formula  space group  functional  remark  relative energy vs. the Cc polymorph [meV per atom]
wurtzite Si₀.₅Ge₀.₅  -  DFT-r2SCAN  doubtful: it includes the strain energy of another functional's geometry  22.60
Janus SnSSe  P3m1  PBE+D3(BJ)  -  -88.95
stishovite (SiO2)  P42/mnm  DFT-r2SCAN  doubtful: it includes the strain energy of another functional's geometry  131.1